Calculated properties

La4SbSe2S (space group Imma), (110) face, 6.1 Å slab by r2SCAN -> electron work function 2.8 eV
Co2Si3 (space group P-3m1), (0001) surface, 13.9 Å film by PBEsol+SOC -> electron work function 4.7 eV
HfGeN2O (space group Cc), (010) face, 6.2 Å slab by HSE03 (remark: doubtful: the cells may differ in a second way, such as a distortion that only some of them made, so their differences needn't come from the stated change) -> computed band gap 2.9 eV
Rb2NaMnO4 (space group P21/m), (010) face, 5.9 Å slab by HSE06 -> average nearest-neighbour interatomic distance 2.036 Å, distance between the top and bottom atomic planes of the slab 4.668 Å, closest atom–atom distance 1.662 Å
Nb6PtAg (space group Pm-3), Cu substituting for Pt (Cu_Pt), 1 out of 4 by r2SCAN -> unit-cell edge length a 5.187 Å, ⟨dNN⟩ (dopant site, 12-fold coordination) 2.850 Å, relative variation of the volume per atom -0.488 %
Ag3In4Sn (space group P3m1), neutral In-on-Sn antisite, 32-atom cell, from the pure elements by HSE06 (remark: doubtful: it includes the strain energy of another functional's geometry) -> energy of formation -0.2 eV
In2Se2S3 (space group C2/m) by MS-PBEl (remark: doubtful: it includes the strain energy of another functional's geometry) -> enthalpy of formation -0.2 eV/atom
MnCr2TaO8 (space group Cmmm) by r2SCAN (remark: not the ground state) -> unit-cell edge length a 6.373 Å, length of lattice vector b 6.432 Å, lattice constant c 5.912 Å, crystallographic density Dx 6.413 g/cm^3, average nearest-neighbour interatomic distance 1.922 Å, closest atom–atom distance 1.911 Å